crystal	space group	system	method	remark	γ_surf [J/m²]
Ti4Ta4W3	C2/m	(100) surface, 14.4 Å film	HSE06 hybrid DFT	doubtful: it includes the strain energy of another functional's geometry	2.28